DFT-r2SCAN gives K_Zr in ferroelectric orthorhombic ZrO2 a Bader charge of the K atom (defect charge +1) of 0.83 e.